Calculations on Pt(MeCp)Me3 adsorbed on fluorinated rutile SnO2(110), with 4.7 terminal F and 4.7 bridging F per nm² (coverage 0.78 per nm², intact) with r2SCAN+rVV10 (remark: the gap nearly closes, so it's sensitive to the cell and method) yield a shortest nonbonded distance from adsorbate H to surface F of 2.31 Å, a largest change in C-C bond length on adsorption of -0.031 Å and a largest change in Pt-C bond length on adsorption of 0.028 Å.